Q: What does PBE+D3 give for a Si-for-Ga substitution in GaP (12.5% Si substitution) (remark: doubtful)?
A: The total spin magnetic moment of the cell is 0.000 Bohr magnetons and the largest local magnetic moment (spin contribution) is 0.000 Bohr magnetons.

Task: estimate the HSEsol result for rhombohedral Mg<sub>2</sub>Pt<sub>3</sub>O<sub>8</sub> (space group R-3m, rhombohedral).
Answer: computed smallest valence-to-conduction band gap at the same k-point 3.477 eV